diamond cubic silicon, monovacancy next to selenium on a lattice site, charge 0, spin 1, about C3v symmetry, nucleus: Se with 3 Si at 2.43 Å, part of the defect, 3.71 Å from the atom with the most spin by r2SCAN on HSE06 geometries (remark: the ground state is unsure; the isotropic part lacks core polarization; in a test radical the isotropic part was over 25% off the all-electron value) → selenium-77 isotropic hfcc -15.8 MHz, anisotropic ⁷⁷Se hyperfine coupling constant b (A∥ = a + 2b) 0.39 MHz
amorphous hydrogenated silicon-rich nitride (SiN:H) with 13 atomic percent hydrogen (simulation cell Si$_{52}$N$_{56}$H$_{16}$), reaction Si-Si + H2O → Si-OH + H-Si of one molecule with one Si-Si bond, at one 2.37 Å bond picked for a low product, with the attacked Si bonded to 3 N and 1 Si, and the leaving Si to 3 N and 1 Si at angles of 98°, 98° and 117° to the bond by transition-state theory on r2SCAN+rVV10 (remark: not checked against measurements; the glass is a bond-switching model; no tunnelling or back reaction) → lg A at 25 °C (prefactor A in s⁻¹, incl. ZPVE contribution) 15.2, log10(k/s⁻¹) at 400 °C, with the molecule already next to the bond 0.2, log₁₀ of the pseudo-first-order rate constant per bond in s⁻¹, in equilibrium with gas at 1 bar and 400 °C -12.1, lg A at 400 °C (prefactor A in s⁻¹, incl. ZPVE contribution) 13.9, log10(k/s⁻¹) at 900 °C, with the molecule already next to the bond 5.6, log₁₀ of the pseudo-first-order rate constant per bond in s⁻¹, in equilibrium with gas at 1 bar and 900 °C -4.9
methyl-functionalized amorphous SiO$_2$ (model of SiOCH) with 2.8 Si-CH$_3$/nm² and 1.4 OH/nm², reaction O-H* + SiH3Cl → O-SiH3* + HCl, 1.45 nm² cell, gas at 10 Pa by transition-state theory on optB88-vdW//r2SCAN+rVV10 (remark: r2SCAN+rVV10 missed its lab check on sticking probabilities; one patch of a glass that a learned potential made; the slab may have a lower form) → Arrhenius activation energy of the surface reaction starting from the adsorbed state at 250 °C 1.11 eV, log10 k$_{fwd}$ (k$_{fwd}$ in s⁻¹, adsorbed reactant) at 250 °C 0.8, decadic logarithm of the reverse reaction rate constant, k in s⁻¹, at 250 °C 0.3, decadic logarithm of the reaction probability per incident molecule at 250 °C -10.0
a-InGaZnO (In:Ga:Zn = 1:3:2), O atom (bonded to 1 In, 1 Ga and 1 Zn; 3.97 Å from the defect) at interstitial H (charge -1; as a hydroxyl; nearest metals Ga at 2.5 Å, Zn at 2.5 Å, Ga at 2.6 Å, In at 3.0 Å and Zn at 3.4 Å) by r2SCAN (remark: such values missed their lab check; a learned potential made the glass; metals trap two of the electrons, and in HSE06 such forms are almost never as stable as charge +1) → C_Q(¹⁷O) 4.68 MHz, electric field gradient asymmetry parameter 0.41
cubic indium(III) phosphide (F$\bar{4}$3m), arsenic on a phosphorus site at an antiphase domain boundary lying on (110), after sliding sideways from the ideal structure, charge 0 by r2SCAN (remark: not checked against measurements; the reference site may not be converged) → E$_{seg}$ at the site nearest the fault plane, negative for binding 0.028 eV, E$_{seg}$ at the most stable site near the fault, negative for binding 0.017 eV
otherwise clean GaAs(001)-c(4×4)β, reaction C2H5* → H* + C2H4(g) (β-hydride elimination; the group's β H atom goes to a surface As atom that is bonded to its site) at the two atoms of one dimer (As-C2H5 and bare As), the dimer is the middle one of its block, 1.28 nm² cell by rev-vdW-DF2//r2SCAN+rVV10 (remark: not checked against measurements; a higher saddle may lie on the way; a lower path may exist; the saddle covers only part of the step) → activation barrier 1.86 eV
bulk InP (F-43m) in which 3.12% of the indium sites are occupied by magnesium (impurity density 6.1×10²⁰ cm⁻³), periodic array of neutral dopants, at the undoped r2SCAN+rVV10 lattice, no spin-orbit coupling by LAK on r2SCAN geometries (remark: not checked against measurements) → number of valence-band holes per acceptor 1
amorphous In-Ga-Zn oxide (In:Ga:Zn = 2:1:1), Zn atom (neighbours O at 1.91, 1.93 and 1.99 Å; H at 1.66 Å; nearest metal Zn at 2.74 Å; 1.66 Å from the defect) at an O vacancy holding one H (charge -1; as H on metal; the missing O was bonded to 2 In and 2 Zn; nearest metals Zn at 1.5 Å, Zn at 2.1 Å, In at 2.5 Å, In at 2.5 Å and In at 2.9 Å) by r2SCAN (remark: not checked against measurements; a learned potential made the glass; it may ionize in a larger cell; metals trap two of the electrons, and in HSE06 such forms are almost never as stable as charge +1; includes a lasting rearrangement of the glass; without the cell's charged background, about 0.2 eV higher per unit of positive charge; with the core hole its sign may differ) → initial-state contribution to the Zn 1s binding energy shift from the average over Zn atoms in the defect-free film 0.30 eV, Zn 1s binding energy shift in the initial-state approximation, relative to the same atom without the defect 0.40 eV
beta-Si3N4 (P63/m), Mn on Si's site, charge -2, spin 5/2, about Cs symmetry, nucleus: Si with 4 N at 1.65 to 1.76 Å, 3.13 Å from the atom with the most spin, mean of 2 alike by PBEsol on HSE06 geometries → Voronoi atomic spin population ρ 0.020 electrons
reaction Ir(acac)(CO)2* → Ir(CH3C(O)CHC(CH2)O)(CO)2* + H* on Si-terminated IrSi(011) (axes b < a < c), acac: acetylacetonate by rev-vdW-DF2 (remark: this method missed its lab check) → intrinsic activation energy of the surface step, from the adsorbed reactant 0.45 eV, E$_a$,app (from the gas-phase reactant) -2.32 eV
Eu-doped tetragonal (P42/nmc) Hf$_{0.5}$Zr$_{0.5}$O$_2$ with Eu on 18.8% of cation sites and compensating vacancies on 4.69% of O sites, stress-free, one quasi-random Hf13Zr13Eu6O61 cell by LDA (remark: not checked against measurements; the tetragonal cell is distorted, and is tetragonal only on average; nearer to cubic than to tetragonal) → smallest pseudocubic lattice constant 5.093 Å, intermediate axis length of the pseudocubic unit cell 5.101 Å, longest cell edge in the pseudocubic setting 5.102 Å
amorphous TiO$_2$ surface bearing 4.1 OH groups per nm², reaction O-H* + SiMe2(NMe2)2 → O-SiMe2(NMe2)* + HNMe2 (SiMe2(NMe2)2 = bis(dimethylamino)dimethylsilane), 1.46 nm² cell, gas at 10 Pa by transition-state theory on optB88-vdW//r2SCAN+rVV10 (remark: r2SCAN+rVV10 missed its lab check on sticking probabilities; one patch of a glass that a learned potential made; the saddle may be that of another motion) → Arrhenius activation energy of the surface reaction starting from the adsorbed state at 250 °C 0.36 eV, log10 k$_{fwd}$ (k$_{fwd}$ in s⁻¹, adsorbed reactant) at 250 °C 7.9, decadic logarithm of the reverse reaction rate constant, k in s⁻¹, at 250 °C -1.6, decadic logarithm of the reaction probability per incident molecule at 250 °C -0.8